DFT results

Within r2SCAN+U, Ni4MnO6 in C2/m is found to have a largest site-resolved magnetic moment of 2.78 μB, a magnetization of 0.00 T and an energy of the lowest non-ferromagnetic order relative to the ferromagnetic state of -51.2 meV per magnetic atom.
Within DFT (r2SCAN), Al₂GaN₃ in P6₁, #169 is found to have a D_calc of 4.28 g/cm^3, an E_hull (compound itself excluded from the hull) of 3 meV atom⁻¹ and a crystal binding energy relative to isolated atoms of 5.37 eV atom⁻¹.
Within DFT (r2SCAN), the AlPt₈(1 9 1) surface in Cmmm, #65 (remark: on (191), O next to Al, H to Pt) is found to have a kinetic barrier to dissociation of surface-bound H₂O with the r2SCAN meta-GGA of 0.44 eV, a dissociative chemisorption energy of H₂O with fragments on neighbouring sites at the r²SCAN level of -0.79 eV and an ETS(H₂O dissociation, r²SCAN) of -0.32 eV.
Within DFT (r2SCAN), the (203) surface of Fe3CrN4 in P-4m2 is found to have a surface energy σ of 1.53 J/m².
Within r2SCAN+rVV10, the ThSi(0 1 0) surface in Cmcm, #63 is found to have a surface energy σ of 1.56 J/m².
Rh₃SrO₆ in Pnma, #62 was studied in DFT (r2SCAN) (remark: the magnetic order is undecided), where its largest site-resolved magnetic moment equals 0.21 μB, its magnetization equals 0.01 T, its absolute value of the spin polarization at EF equals 33 % and its energy of the lowest non-ferromagnetic order relative to the ferromagnetic state equals 0.0 meV per magnetic atom.
Within DFT (r2SCAN), HgSi₆O₁₂ in Cmc2₁, #36 is found to have a r2SCAN electronic dielectric constant of 2.41.
Within DFT (r2SCAN), pyrite-type IrO₂ is found to have a K0 of 321 GPa.
Within DFT (r2SCAN), Pt3Ge in Cmcm is found to have an E_form of -0.32 eV atom⁻¹.
Within DFT (r2SCAN), PbCeSi2O8 in I-4m2 is found to have a D_calc of 5.99 g/cm^3, an E_hull (compound itself excluded from the hull) of 98 meV atom⁻¹ and a crystal binding energy relative to isolated atoms of 5.82 eV atom⁻¹.
Within DFT (r2SCAN), CsB₄O₆ in Pbam, #55 is found to have a D_calc of 2.68 g/cm^3, an E_hull (compound itself excluded from the hull) of 110 meV atom⁻¹ and a crystal binding energy relative to isolated atoms of 6.27 eV atom⁻¹.
Within DFT (r2SCAN), Cu₂CaO₂ in I4₁/amd, #141 is found to have an electron density-of-states effective mass of 0.27 mₑ, a density of states effective mass of holes mdh of 3.10 mₑ, a minimum interband spacing to the next-higher band over near-edge electron states of 0.32 eV, a m*e along the lightest axis of 0.24 mₑ, an effective electron mass mn* in the direction of largest mass of 0.39 mₑ and an energy separation between the CBM and the opposite-spin conduction band edge of 0.00 eV.
Within DFT (r2SCAN), Ti₃LiO₄ in I4/mmm, #139 (remark: the magnetic order is undecided) is found to have a largest site-resolved magnetic moment of 0.66 μB, a magnetization of 0.05 T and an absolute value of the spin polarization at EF of 15 %.
Within DFT (r2SCAN), the Ga₁₆Y₇Sb(1 0 0) surface in Amm2, #38 is found to have a surface energy σ of 1.14 J/m².
Within hybrid DFT (HSE06), Cu2BeGeS4 in Pmn21 is found to have an atomic volume of 17.4 Å3/atom.
AgPSF2 in P21/c was studied in DFT (r2SCAN), where its E_form equals -1.41 eV atom⁻¹.